Computed values

* baddeleyite (O₂Zr), Al-Sc pair (AlZr–ScZr), charge -1, spin 1/2, about C1 symmetry, nucleus: Zr with 7 O at 2.05 to 2.30 Å, 4.76 Å from the atom with the most spin: PBEsol on HSE06 geometries (remark: this charge is never the stable one) ⁹¹Zr quadrupole coupling constant C_Q -27.8 MHz, atomic spin population (Voronoi partitioning) 0.001 electrons
* HfO₄Zr [Pc, No. 7], F-La pair (FO–LaHf), polar orthorhombic phase, Hf and Zr in alternate (001) planes, charge +1, spin 1/2, on the O site with 1 Hf and 2 Zr at a mean 2.11 Å, about C1 symmetry, nucleus: Zr with 7 O at 2.02 to 2.29 Å, 4.02 Å from the atom with the most spin: PBEsol on HSE06 geometries (remark: a lower, rearranged state exists) ⁹¹Zr quadrupole coupling constant C_Q 23.3 MHz, atomic spin population (Voronoi partitioning) 0.009 electrons